Calculated properties

compound & case & method & remark & outward translational energy of desorbed GeCl (estimated, 6.1 eV recoil) [eV] & outward translational energy of desorbed GeCl (estimated, 6.884 eV recoil) [eV] \\
\hline
initially bare Ge(100), with buckled dimers (p(2×2)), then modified (added Cl: 3.1 per nm²) & recoil ejection of GeCl from the surface, kick along the outward normal to the group GeCl as a whole, which has 3 Ge-Ge bonds to the surface and whose Ge lies 2.03 Å below the highest atom, 1.28 nm² cell at 0 K & r2SCAN molecular dynamics & not checked against measurements & 0.12 & 1.21 \\